Q: What does r²SCAN+rVV10 give for an unsupported 6-cation-layer HfO2 (001) slab cleaved from the tetragonal P42/nmc phase (bare slab, lateral cell dimensions optimized, areas based on the original cut, indices in the 3.6 × 3.6 × 5.2 Å basis) (remark: this method missed its lab check; the film left that phase as it relaxed, and what it became depends on the search)?
A: The interlayer relaxation between cation layers 1 and 2 relative to the bulk (numbered from the surface, averaged over both faces) is -5.5 %, the interlayer relaxation between cation layers 2 and 3 relative to the bulk (numbered from the surface, averaged over both faces) is 5.7 % and the interlayer relaxation between cation layers 3 and 4 relative to the bulk (numbered from the surface, averaged over both faces) is -5.9 %.

Q: What does r²SCAN+rVV10 give for an isolated slab with 6 metal-atom layers built from bulk P21/c ZrO2 in the (001) orientation (with 1 adsorbed NH3 per face in a 27 Å² surface unit cell) (remark: not checked against measurements)?
A: The interlayer relaxation between cation layers 1 and 2 relative to the bulk (numbered from the surface, averaged over both faces) is 0.5 %, the interlayer relaxation between cation layers 2 and 3 relative to the bulk (numbered from the surface, averaged over both faces) is 0.3 % and the interlayer relaxation between cation layers 3 and 4 relative to the bulk (numbered from the surface, averaged over both faces) is 0.4 %.